First-principles data

initially bare TiN(111), ending in Ti, then modified (N replaced by 3 Cl: 1.1 per nm²), recoil ejection of Cl from the surface, kick along the outward normal to the Cl atom, which has 3 Cl-Ti bonds to the surface and is outermost, 0.93 nm² cell at 0 K by r²SCAN molecular dynamics (remark: not checked against measurements; from the kinematics of one elastic head-on hit from behind, so not a sputtering threshold) -> He ion energy at which the maximum energy transfer equals the threshold recoil energy 14.3 eV, Ne ion energy at which the maximum energy transfer equals the threshold recoil energy 5.65 eV, Ar ion energy at which the maximum energy transfer equals the threshold recoil energy 5.25 eV, Kr ion energy at which the maximum energy transfer equals the threshold recoil energy 6.26 eV, Xe ion energy at which the maximum energy transfer equals the threshold recoil energy 7.81 eV, critical electron-beam energy for recoil ejection 78.4 keV